With PET-OMat-S (machine-learned potential), we obtain for HfTaS2Se2 (space group Pm) (remark: doubtful: it includes the strain energy of another functional's geometry) a formation enthalpy of -1.15 eV per atom.
Calculations on Ge3SnSi2N8 (space group Pm) with PET-OMat-S+D3(BJ) (machine-learned potential) yield a formation enthalpy of -0.42 eV per atom.